Calculated properties

1. Ta2Ti2SrBa2NaO12 (P-4m2, #115), element: Ta: r2SCAN, with a core hole average Ta 4f7/2 core-electron binding energy (CEBE) in the core-hole approach 24.84 eV, span of 4f7/2 XPS binding energies over all tantalum sites 0.00 eV